Task: estimate the r2SCAN on HSE06 geometries result for the complex formed by a hydrogen interstitial and interstitial oxygen in cubic yttrium oxide (space group Ia$\bar{3}$, #206) (charge 0, spin 1/2, about C1 symmetry, nucleus: Y with 6 O at 2.25 to 2.30 Å, 4.18 Å from the atom with the most spin) (remark: this charge is never the stable one; the isotropic part lacks core polarization).
Answer: isotropic hyperfine constant a of yttrium-89 -4.15 MHz and A$_{dip}$(⁸⁹Y) (A∥ = A$_{iso}$ + 2A_dip) -1.88 MHz